Calculated properties

When cubic ordered GaAs0.75P0.25 in #215 is calculated with r2SCAN, the formation enthalpy is -0.47 eV atom⁻¹.

We ran r2SCAN+rVV10 on monoclinic TaOI2 in #12 and found that its formation enthalpy is -1.47 eV atom⁻¹.

When monoclinic Zn3SeS2 in #9 is calculated with r2SCAN, the formation enthalpy is -0.93 eV atom⁻¹.

We ran r2SCAN on trigonal Ba3ZrTi2O9 in #164 and found that its formation enthalpy is -3.46 eV atom⁻¹.

When Ba7Ca2Mn5O20 in R-3m is calculated with r2SCAN+U, the formation enthalpy is -2.64 eV atom⁻¹.

When monoclinic Y3IrO7 in #11 is calculated with r2SCAN, the formation enthalpy is -2.93 eV atom⁻¹.

When cubic nickel orthotitanate (Ni2TiO4) in #227 is calculated with r2SCAN+U, the formation enthalpy is -2.12 eV atom⁻¹.

When orthorhombic nickel(II) selenate (NiSeO4) in #63 is calculated with r2SCAN+U, the formation enthalpy is -0.99 eV atom⁻¹.